First-principles data

LC-ωPBE-D3(BJ)/SMD//B3LYP-D4 gives the oxidative attack of aqueous HO₂⁻ on the Ge–Si bond of the GeH₃–SiH₃ cluster model of SiGe (3 further explicit waters, etchant at 1 mol/L, multistep oxidation) (remark: this method missed its lab check; the change with temperature is unreliable; ωB97M-V's barriers for Ge and SiGe are far above those from measured etch rates) a log10 of the Eyring rate per bond in s⁻¹ (80 °C, 1 mol/L of etchant) of 1.4.

PBE0-D3(BJ)/SMD//B3LYP-D4 gives the aqueous cleavage of the Ti-N bond of Ti(NH2)3-NHTi(NH2)3 (a cluster model of a nitrogen-rich nitride of Ti) by acid hydrolysis with H3O⁺ (3 further explicit waters, etchant at 1 mol/L, hydrolysis) (remark: this method missed its lab check; the change with temperature is unreliable; the metal has fewer neighbors than in many solids, so may react far more easily than its film; the metal may hold too few waters; ωB97M-V's barriers on metals are below measured ones; forms with a further bridge, which can be much lower, were left out) a log10 of the Eyring rate per bond in s⁻¹ (80 °C, 1 mol/L of etchant) of 6.4 and a log10 of the Eyring rate per bond in s⁻¹ (160 °C, 1 mol/L of etchant) of 7.6.

LC-ωPBE-D3(BJ)/SMD//B3LYP-D4 predicts that the aqueous cleavage of the P-O bond of PH(O)(OCH2CH3)-OCH2CH3 by acid hydrolysis with H3O⁺ (3 further explicit waters, etchant at 1 mol/L, associative path) (remark: this method missed its lab check; the change with temperature is unreliable; a lower path may exist; probably too high, as the hydronium must stay beside the bond) has a log10 of the Eyring rate per bond in s⁻¹ (80 °C, 1 mol/L of etchant) of -7.2 and a log10 of the Eyring rate per bond in s⁻¹ (160 °C, 1 mol/L of etchant) of -5.1.

ωB97M-V/C-PCM//B3LYP-D4 predicts that the aqueous cleavage of the Al-O bond of Al(OH)2(H2O)-OAl(OH)2(H2O) (a cluster model of Al2O3) by H2PO4⁻ (3 further explicit waters, etchant at 1 mol/L, a path on which the metal first binds the new group) (remark: this method missed its lab check; the change with temperature is unreliable; the metal has fewer neighbors than in many solids, so may react far more easily than its film; the metal may hold too few waters; ωB97M-V's barriers on metals are below measured ones; forms with a further bridge, which can be much lower, were left out) has a log10 of the Eyring rate per bond in s⁻¹ (80 °C, 1 mol/L of etchant) of 6.8 and a log10 of the Eyring rate per bond in s⁻¹ (160 °C, 1 mol/L of etchant) of 7.9.

r2SCAN-D4/SMD//B3LYP-D4 predicts that the aqueous cleavage of the Si-O bond of Si(OH)F2-OSiH3 (a cluster model of SiO2) by HO2⁻ (keeping its O-O bond) (3 further explicit waters, etchant at 1 mol/L, associative path) (remark: this method missed its lab check; the change with temperature is unreliable) has a log10 of the Eyring rate per bond in s⁻¹ (80 °C, 1 mol/L of etchant) of 1.9.

ωB97M-V/C-PCM//B3LYP-D4 predicts that Si–Si bond breaking by HF attack on Si(SiH₃)F₂-SiH₃ in water (cluster model for Si) (2 further explicit waters, etchant at 1 mol/L, associative path) (remark: this method missed its lab check; the change with temperature is unreliable) has a log10 of the Eyring rate per bond in s⁻¹ (80 °C, 1 mol/L of etchant) of -4.5.

r2SCAN-D4/SMD//B3LYP-D4 predicts that Si-O bond breaking by H2O, with assistance from NH₃, in the water-solvated SiF₃-OSiH₃ cluster model of SiO₂ (3 further explicit waters, etchant at 1 mol/L, associative path) (remark: this method missed its lab check; the change with temperature is unreliable) has a log10 of the Eyring rate per bond in s⁻¹ (80 °C, 1 mol/L of etchant) of 5.8.

r2SCAN-D4/SMD//B3LYP-D4 predicts that the aqueous cleavage of the Si-Si bond of Si(SiH3)(PH2)(OH)-SiH3 (a cluster model of silicon with phosphorus) by HF2⁻ (3 further explicit waters, etchant at 1 mol/L, associative path) (remark: this method missed its lab check; the change with temperature is unreliable) has a log10 of the Eyring rate per bond in s⁻¹ (80 °C, 1 mol/L of etchant) of 0.5.

PBE0-D3(BJ)/SMD//B3LYP-D4 predicts that the Si-N cleavage reaction in the SiN_x wet etch by aqueous HF (model cluster Si(NHSiH₃)(OH)₂-NHSiH₃) (3 further explicit waters, etchant at 1 mol/L, associative path) (remark: this method missed its lab check; the change with temperature is unreliable; another path, with a much lower barrier, may be taken instead; ωB97M-V's Si-N barriers are far below those from measured etch rates) has a log10 of the Eyring rate per bond in s⁻¹ (80 °C, 1 mol/L of etchant) of 3.1.

PBE0-D3(BJ)/SMD//B3LYP-D4 gives Y–O bond cleavage in YCl₂(H₂O)-OY(OH)₂(H₂O) (a cluster model of Y₂O₃) by H₃PO₄ in aqueous solution (3 further explicit waters, etchant at 1 mol/L, a path on which the metal first binds the new group) (remark: this method missed its lab check; the change with temperature is unreliable; the metal has fewer neighbors than in many solids, so may react far more easily than its film; the metal may hold too few waters; ωB97M-V's barriers on metals are below measured ones; forms with a further bridge, which can be much lower, were left out) a log10 of the Eyring rate per bond in s⁻¹ (80 °C, 1 mol/L of etchant) of 6.6 and a log10 of the Eyring rate per bond in s⁻¹ (160 °C, 1 mol/L of etchant) of 7.8.

DLPNO-CCSD(T)/CBS//B3LYP-D4 plus ωB97M-V/SMD solvation gives Si–H cleavage of Si(OH)₃-H by F⁻ (in water) (3 further explicit waters, etchant at 1 mol/L, associative path) (remark: this method missed its lab check; the change with temperature is unreliable) a log10 of the Eyring rate per bond in s⁻¹ (80 °C, 1 mol/L of etchant) of -0.8.

PBE0-D3(BJ)/SMD//B3LYP-D4 gives the aqueous cleavage of the Si-O bond of Si(OSi(OH)3)2(OH)-OSi(OH)3 (a cluster model of SiO2) by OH⁻ (3 further explicit waters, etchant at 1 mol/L, associative path) (remark: this method missed its lab check; the change with temperature is unreliable) a log10 of the Eyring rate per bond in s⁻¹ (80 °C, 1 mol/L of etchant) of 1.8.